Computed values

orthorhombic GaCoGe (space group Pnma, no. 62), -2.25% biaxial strain in the (001) plane, other dimensions held
functional: BEEF-vdW
electronic DOS in a window of about ±0.4 eV centered on the Fermi energy: 0.623 states/eV per atom
strain energy per atom: 11.19 meV atom⁻¹
average in-plane stress (tensile positive): -5.189 GPa

trigonal V2Mo3TiN6 (space group P3m1, no. 156)
functional: r2SCAN
electronic DOS in a window of about ±0.4 eV centered on the Fermi energy: 0.461 states/eV per atom

rhombohedral VSb3Te8 (space group R-3m, no. 166)
functional: PBEsol+SOC
electronic DOS in a window of about ±0.4 eV centered on the Fermi energy: 0.632 states/eV per atom
largest on-site spin moment: 1.487 μ_B
largest orbital moment magnitude on any atom: 0.032 μ_B

trigonal GeTeSe (space group P-3m1, no. 164)
functional: r²SCAN+rVV10
electronic DOS in a window of about ±0.4 eV centered on the Fermi energy: 0.476 states/eV per atom